Simulation summary

At the HSE06-D3//r2SCAN+rVV10 level, Mo(NtBu)2(NMe2)2 adsorbed on α-cristobalite SiO2(101) with 2.4 OSiMe3 and 2.4 OH per nm² (intact molecule, surface coverage 0.61 nm^-2) (remark: not checked against measurements; one of several forms of this termination) shows an energy of adsorption, negative when adsorption is favorable of -0.90 eV. At the ωB97M-V//r2SCAN+rVV10 level, bis(1-dimethylamino-2-propoxo)nickel adsorbed on hydroxylated α-Al2O3(0001), with 15.3 bridging OH per nm² (intact molecule, surface coverage 0.73 nm^-2) (remark: not checked against measurements) shows an energy of adsorption, negative when adsorption is favorable of -1.42 eV. At the ωB97M-V//r2SCAN+rVV10 level, GeH4 on the Si(100)-(2×1):F surface, one F on every dimer atom (intact molecule, surface coverage 0.85 nm^-2) (remark: not checked against measurements) shows an energy of adsorption, negative when adsorption is favorable of -0.28 eV. According to RPBE-D3//r2SCAN+rVV10, RuCp2 adsorbed on amorphous HfO2 with 6.7 OH per nm² (coverage 0.84 per nm², intact) (remark: not checked against measurements; one small patch, and a learned potential made the glass) has an energy of adsorption, negative when adsorption is favorable of -1.10 eV.